First-principles data

A (001)-oriented surface of KLiCu2Cl4 (potassium lithium copper chloride) (I222) (slab thickness = 4.0 Å) was studied in rev-vdW-DF2 (remark: doubtful: it includes the strain energy of another functional's geometry), where its γ_surf equals 0.18 J m⁻².